Compound	Case	Functional	Remark	Result
argutite (germanium dioxide)	point defect Mn_{Ge}, charge -1, spin 2, approx. D2h	r2SCAN on HSE06 geometries	-	summed spin population Σρ(Ge) 0.06 electrons; summed spin population Σρ(Mn) 3.67 electrons; summed spin population Σρ(O) 0.27 electrons
Si(110), with one H on each top Si atom	etch step Cl2(g) → Cl (held as an anion, near the surface but with no covalent bond to it) + Cl (on the site's neighbour Si), with the surface's Si-Si parted, and Si-H formed (the first reaction of Cl2 near the Si-Si chain bond of (*Si)(*SiH)2SiH), 1.25 nm² cell	r2SCAN+rVV10	not checked against measurements; the path was followed in a higher electronic state	reaction energy from separated reactants to product 0.15 eV